- tetragonal Sc<sub>2</sub>Cu<sub>2</sub>Sn (No. 127): N12 density of states within about 0.2 eV of the Fermi level 0.550 states/eV per atom
- triclinic InGa<sub>3</sub>AlSb<sub>5</sub> (No. 1), neutral Al<sub>Ga</sub> (site 1 of 3), 30-atom supercell, referenced to the pure elements: LDA (remark: doubtful: it includes the strain energy of another functional's geometry) formation energy -0.1 eV
- monoclinic In<sub>5</sub>Sn<sub>2</sub> (0 0 1) (No. 12), film thickness 22.1 Å: MS-B86bl (remark: doubtful: it includes the strain energy of another functional's geometry) surface energy 0.4 J/m²
- tetragonal ordered CdS<sub>0.5</sub>Se<sub>0.5</sub> (No. 115), neutral S<sub>Se</sub>, supercell of 32 atoms: HSEsol computed widest gap near the Fermi level 1.577 eV, computed gap between filled and empty levels 1.577 eV